| Compound | Case | Theory | Remark | Result |
|---|---|---|---|---|
| gaseous SCl3 | name: sulfur trichloride | ωB97M-V//ωB97X-D3(BJ) | - | adiabatic IP 7.86 eV; AEA 3.92 eV |
| gaseous Co(O)H2 | name: dihydridooxocobalt | CCSD(T)//ωB97X-D3(BJ) | not checked against measurements; a large triples correction; spin-contaminated; a species has a lower, rearranged form; the neutral has a lower form | IP_ad (cation rearranges during geometry optimization) 4.85 eV |
| gaseous WSCl4 | name: tetrachlorosulfidotungsten | PBE0-D3(BJ)//ωB97X-D3(BJ) | not checked against measurements | adiabatic IP 9.80 eV; vertical electron affinity 3.18 eV; AEA 3.36 eV; VDE (anion) 3.55 eV |
| gaseous ScH | name: scandium monohydride | ωB97M-V//ωB97X-D3(BJ) | not checked against measurements; a ground state's spin is unsure; spin-contaminated | adiabatic IP 6.22 eV; vertical electron affinity 0.52 eV; AEA 0.63 eV |
| gaseous AsH2(NEt2) | name: (diethylamino)arsine | r2SCAN-D4//ωB97X-D3(BJ) | not checked against measurements; the ion is at best metastable | adiabatic IP 7.27 eV; AEA -0.31 eV; VDE (anion) 0.99 eV |
| gaseous LaMe | name: methyllanthanum | CCSD(T)//ωB97X-D3(BJ) | not checked against measurements | adiabatic IP 5.56 eV; vertical electron affinity 0.58 eV; AEA 0.65 eV; VDE (anion) 0.73 eV |
| gaseous Re(O)Me | name: methyloxorhenium | B2GP-PLYP-D3(BJ)//ωB97X-D3(BJ) | not checked against measurements; a ground state's spin is unsure | adiabatic IP 8.48 eV; AEA 0.94 eV; VDE (anion) 1.14 eV |
| gaseous Co(NH2)2 | name: diamidocobalt | ωB97M-V//ωB97X-D3(BJ) | not checked against measurements | adiabatic IP 8.14 eV; AEA 0.98 eV; VDE (anion) 1.15 eV |